DFT results

We ran r²SCAN on Bi4V2O11 (space group P21/c) and found that its mass density is 7.53 g/cm³ and its cohesive energy per atom is 4.81 eV atom⁻¹.